Computed values

Be₂SiGeAs₄ (I4̄) was studied in PBE+D3(BJ) (remark: doubtful: it includes the strain energy of another functional's geometry), where its ΔH_mix relative to BeGeAs₂ (I4̄2d) and BeSiAs₂ (I4̄2d) equals 0.822 meV/atom.